[MACE-MPA-0 (machine-learned potential)] Gd4BiSbO4 (space group P4/mmm, #123): polycrystalline shear modulus in the Voigt-Reuss-Hill approximation = 32.82 GPa, VRH Young's modulus = 85.67 GPa, second-order elastic constant C11 = 130.1 GPa, second-order elastic constant C12 = 73.45 GPa, second-order elastic constant C13 = 42.93 GPa, second-order elastic constant C33 = 98.07 GPa
[GGA-PBEsol] Ti5ZnCd2 (space group I4/mmm, #139): electronic density of states near the Fermi level (within about 0.2 eV) = 1.027 states/eV per atom
[LDA+SOC] Be2GeSiBi4 (space group I-4) (remark: doubtful: it includes the strain energy of another functional's geometry): formation energy = 0.3 eV atom⁻¹
[MS-B86bl] CaIr2Sn7 (space group I4/mmm, #139): electronic density of states near the Fermi level (within about 0.2 eV) = 0.393 states/eV per atom
[GGA-PBEsol] Zn5SnSe4Te2 (space group Pmm2, #25): electronic density of states near the Fermi level (within about 0.4 eV) = 0.337 states/eV per atom
[MS-B86bl] metallic silver (space group Fm-3m, #225): electronic density of states near the Fermi level (within about 0.2 eV) = 0.263 states/eV per atom, mean Fermi speed = 14.31 10⁵ m/s
[rMS-RPBEl] LiRuPb2O6 (space group I4/m, #87) (remark: doubtful: it includes the strain energy of another functional's geometry): formation energy = -0.9 eV atom⁻¹
[SevenNet-0 (machine-learned potential)] Ba2CaTaSe6 (space group C2/m, #12): formation energy = -1.5 eV atom⁻¹
[r²SCAN] Ca2Au4AgSn3 (space group P-4m2, #115): calculated electronic band gap = 0.0 eV
[SevenNet-l3i5 (machine-learned potential)] NiAg4 (space group Immm, #71): compression modulus = 114 GPa
[HSE06] IrAu7 (space group Fm-3m, #225): calculated electronic band gap = 0.0 eV
[r2SCAN+rVV10] C30H12O4 (space group P-1, #2), at 8 GPa: direction-averaged hole mass mh (harmonic mean) = 0.886 m_e
[r²SCAN] Hf2MnPt9 (space group P4/mmm, #123): electronic density of states near the Fermi level (within about 0.4 eV) = 0.499 states/eV per atom, spin polarization around the Fermi energy = 12.16 %, polycrystalline shear modulus in the Voigt-Reuss-Hill approximation = 100.1 GPa, VRH Young's modulus = 263.7 GPa, second-order elastic constant C11 = 336.6 GPa, second-order elastic constant C12 = 190.0 GPa
[PET-OMat-S (machine-learned potential)] BaCa2Zn2Ga2 (space group R-3m, #166): polycrystalline shear modulus in the Voigt-Reuss-Hill approximation = 17.34 GPa, VRH Young's modulus = 43.86 GPa, second-order elastic constant C11 = 70.49 GPa, second-order elastic constant C12 = 20.37 GPa, second-order elastic constant C13 = 22.28 GPa, second-order elastic constant C33 = 30.95 GPa
[WC] TaNbCo4Al2 (space group P4/mmm): electronic density of states near the Fermi level (within about 0.2 eV) = 0.429 states/eV per atom, spin polarization around the Fermi energy = 23.89 %, largest on-site spin moment = 0.915 μB
[rev-vdW-DF2] oxovanadium(V) phosphate (space group P4/nmm, #129): direction-averaged hole mass mh (harmonic mean) = 1.901 m_e, median of the energy distribution of optical transitions = 5.392 eV